DFT results

Q: What does r2SCAN+rVV10 give for Ca1 O3 Pb1 [R3c, no. 161]?
A: The ΔH_f is -2.0 eV/atom.

Q: What does DFT (r2SCAN) give for Al4 Si13 [R3m, no. 160] (spin-unpolarized)?
A: The ΔH_f is 0.2 eV/atom.